{"compound": "ordered LiGa0.5Al0.5O2", "space_group": "C2/m, No. 12", "system": "(001)-plane biaxial strain: +1%", "method": "PBE0@PBE", "calculated minimum direct band gap [eV]": 7.090}